Simulation summary

Ni substituting for Mo in orthorhombic Mo₂C (molybdenum hemicarbide) in Pbcn was studied in optB86b-vdW on r2SCAN geometries (remark: not checked against measurements), where its solution energy of Ni relative to bulk Ni and bulk Mo equals 1.13 eV.

vacancy-compensated Ca-doped Pca2₁ Hf₀.₅Zr₀.₅O₂, Ca on 3.12% of cation sites and vacancies on 1.56% of O sites (biaxially strained (-2%) (111) film, single Zr₁₆Hf₁₅CaO₆₃ SQS, coherent polarization reversal through the tetragonal structure) was studied in r2SCAN meta-GGA (remark: the same calculation in r2SCAN+rVV10 missed its lab check; the tetragonal structure is distorted; real films switch at far lower fields), where its theoretical intrinsic coercivity from the steepest slope of the polarization-reversal path, forward equals 8.6 MV/cm and its intrinsic coercive field for backward switching, from the steepest slope of the energy path equals 7.1 MV/cm.

Within DFT (PBEsol), ReGa3 in P42/mnm (r2SCAN structure) is found to have an average Fermi velocity of 2.26 ×10⁵ m/s.

Within HSE06 on r2SCAN geometries (VASP), an interstitial nickel atom at an extrinsic-type stacking fault lying in the (111) plane of cubic Si (elemental silicon) in Fd-3m (q = 0) (remark: not checked against measurements) is found to have a ΔE_seg (most stable site in or adjacent to the fault, < 0 if bound) of -0.268 eV.

Within r2SCAN+rVV10, wurtzite ZnO:Al with 8.33% cation-site substitution and 4.17% of cation sites vacant for charge compensation (unstressed, disorder represented by a single Zn₄₂Al₄O₄₈ quasirandom cell) (remark: not checked against measurements) is found to have an open-circuit LA velocity along c, vL^D of 6.37 km/s.

H solute at the (11-23)[1-100] STGB in hcp Ru (interstitial dopant, areal concentration 1.21×10¹⁸ m⁻²) was studied in r2SCAN + Landauer transport (remark: this method missed its lab check on pure metals' clean boundaries; may not be converged), where its ΔRA relative to the clean boundary equals -0.006 fΩ m², its resistance-area product equals 0.643 fΩ m², its mean electron reflectance equals 52.8 % and its Landauer conductance per unit area equals 0.8217 ×10¹⁵ S/m².

gaseous InMe(NiPr2)⁻ (singlet, anion of: (diisopropylamido)(methyl)indium) was studied in ωB97X-D3(BJ), where its center–ligand internuclear distance R(In–C) equals 2.288 Å, its internuclear separation R(In–N) equals 2.180 Å and its angle C-In-N equals 95 °.

The reaction O-H* + HfCp2Cl2 → O-Hf(C5H5)2Cl* + HCl (HfCp2Cl2 = dichlorobis(cyclopentadienyl)hafnium) on β-Si₃N₄(0001) surface terminated with 6.0 OH nm⁻² and 6.0 NH nm⁻² (1.50 nm² surface unit cell) was studied in rev-vdW-DF2//r2SCAN+rVV10 (remark: r2SCAN+rVV10 missed its lab check on barriers; the saddle may be that of another motion; the slab has a lower form), where its surface reaction barrier starting from the adsorbed state equals 0.87 eV and its ΔE‡ relative to the separated reactants equals 0.22 eV.

gaseous VCl2 (name: vanadium dichloride) was studied in binary-encounter-Bethe (BEB) theory on Hartree-Fock orbitals with an ωB97M-V threshold (remark: not checked against measurements; Hartree-Fock's electronic state may differ from DFT's), where its total cross section for ionization by electron impact at 70 eV equals 9.54 Å², its total cross section for ionization by electron impact at 100 eV equals 9.25 Å², its total cross section for ionization by electron impact at 200 eV equals 7.37 Å², its total cross section for ionization by electron impact at 500 eV equals 4.36 Å² and its total cross section for ionization by electron impact at 1000 eV equals 2.66 Å².

interstitial H in amorphous InGaZnO4 of low density (5.24 g/cm³) was studied in DD-PBE0 (remark: a learned potential made the glass; not checked against measurements; some of its traps are shallow in r2SCAN, and may ionise in a larger cell), where its standard deviation over samples of the +1/-1 transition level, between each charge's most stable site equals 0.19 eV.

dissociative electron capture by gaseous MoH₂Cl₄ to give MoHCl₄ + H⁻ was studied in B2GP-PLYP-D3(BJ)//ωB97X-D3(BJ) (remark: not checked against measurements; the neutral has a lower form), where its Eth (thermochemical, 0 K) equals 1.03 eV.

Within rev-vdW-DF2, the band of the Ge-H stretch of GeH bonded to Ge and two Si (mixed with the Ge-H stretch of GeH bonded to two Ge and Si; 2 modes per cell) on Si0.5Ge0.5(100), with OH on each dimer's Si and H on its Ge, on alternate sides of the row (1.2 nm² supercell) (remark: not checked against measurements; one random arrangement of the alloy) is found to have an infrared intensity I⊥ (per cell, field perpendicular to the surface plane) of 44 km/mol.

a cell of 8 TiO₂ units in the α-PbO₂ structure with 2 Ti exchanged for Y and 2 O for Cl (lowest-energy configuration found, zero stress) was studied in DFT (PBEsol) (remark: the same calculation in r2SCAN+rVV10 missed its lab check; the α-PbO2-type cell is probably only metastable; the α-PbO2-type cell is partly reconstructed; these methods wrongly put other TiO2 phases below rutile; the α-PbO2-type cell's phonons weren't tested), where its energy relative to rutile equals -70.4 meV per formula unit.

the reaction in water in which H₂O₂, acting with NH₃, oxidizes the Si–Ge bond of Si(GeH₃)(OH)₂-GeH₃ (a molecular model of SiGe) (3 extra waters included explicitly, relative to the preassociated etchant at 1 M, multistep oxidation path) was studied in ωB97M-V/SMD//B3LYP-D4 (remark: this method missed its lab check; ωB97M-V's barriers for Ge and SiGe are far above those from measured etch rates), where its effective activation Gibbs energy at 25 °C (maximum rise above the lowest preceding minimum, reactants included) equals 42.7 kJ mol⁻¹ and its per-bond log10 TST rate (rate in s⁻¹) for 1 M preassociated etchant at T = 25 °C equals 5.3.

Within r2SCAN ΔSCF on r2SCAN+rVV10 geometries, a surface Ta atom (bonded to 10 Ta, and to 2 Cl and Al of the adsorbate; 0.2 Å above the adsorbate-free surface's top heavy atom) beside reacted AlCl3 (split into Al (on Ta) and 3 × Cl (on Ta)) on clean Ta(110) surface (at a coverage of 0.81/nm²) (remark: its lab check passed, but had no case like this; other products may be lower) is found to have a Ta 4f7/2 core-level binding energy relative to EF (calibrated against one experimental peak) of 22.42 eV, a Ta 4f7/2 binding energy shift relative to the substrate peak of 0.85 eV, an initial-state component of the Ta 4f7/2 binding energy shift with respect to the substrate line of 0.97 eV and a final-state term of ΔEB(Ta 4f7/2) relative to the substrate peak of -0.12 eV.

Within one-shot HSE06 on r2SCAN+rVV10 orbitals and geometries, a free-standing (001) slab of monoclinic (P21/c) HfO₂ with 6 cation layers (3 H₂O adsorbed on each surface per 26 Å² cell) (remark: not checked against measurements; some molecules are loosely bound and turn easily; sensitive to the arrangement of H) is found to have a change in ionization potential relative to the bare film (from the bulk VBM, averaged over both surfaces) of -0.77 eV.